{"formula": "SrEr2S4", "sg": "Pnma", "case": "(100) surface", "xc": "r²SCAN", "remark": "4f levels left out", "ionization energy [eV]": 5.10}
{"formula": "(0001) Cs3Au3As2 surface", "sg": "R-3m", "xc": "r²SCAN", "ionization energy [eV]": 2.15}
{"formula": "(0001) ilmenite-type LiAsO3 surface", "xc": "r²SCAN", "ionization energy [eV]": 6.74}
{"formula": "InGeTe3", "sg": "P-31m", "case": "(0001) surface", "xc": "r2SCAN+rVV10", "ionization energy [eV]": 5.49}